Crystal; Symmetry; Case; Theory; Result
Cd7S6Se; R3m; -1.5% biaxial strain in the (0001) plane; PW91; me* 0.11 m₀
Co4NiPtCu2; P2/m; -; DFT (LDA); calculated energy band gap 0.00 eV
Ba2ZrTiO6; P4mm, tetragonal; -; PET-MAD-S 1.6 (machine-learned potential); V/N 13.9 Å^3/atom
perovskite KMgF3; Pm-3m; -; DFT-PBEsol; calculated Eg (direct) 7.439 eV
GeSi13; R3m; -1% biaxial strain in the (0001) plane; optB88-vdW; harmonic average of the effective mass of holes over crystal directions 0.234 m₀
tetragonal SiS2; I-42d, tetragonal; -; PET-OMAD-S (machine-learned potential); lowest optical-branch frequency at the BZ center (negative for an imaginary mode) 112.5 1/cm
YSc2Ga2N5; R-3m, rhombohedral; -; MACE-MPA-0 (machine-learned potential); lowest optical-branch frequency at the BZ center (negative for an imaginary mode) 71.28 1/cm
TiV2NbO8; Pm; -; PET-OMat-S (machine-learned potential); "polycrystalline shear modulus in the Voigt-Reuss-Hill approximation 22.96 GPa; Young's modulus E in the Hill approximation 64.08 GPa; ν_VRH 0.395; longitudinal acoustic velocity (polycrystalline average) 6.811 km s⁻¹; polycrystalline shear wave velocity 2.833 km s⁻¹; Debye temperature ΘD from the average sound velocity 364.6 K"
NaCrNbO5; C2/c, monoclinic; -; PBE+U; "a 7.077 Å; cell parameter along the b axis 9.115 Å; c 7.559 Å; conventional unit cell angle β 115.3 °"
MgZnO2; R3m, rhombohedral; -; DFT (r2SCAN); V/N 11.8 Å^3/atom
AgCu2Sn; F-43m; -; rev-vdW-DF2; V/N 16.8 Å^3/atom
SrIn2Al2; Imm2, orthorhombic; -; DFT-PBE; formation energy -0.22 eV atom⁻¹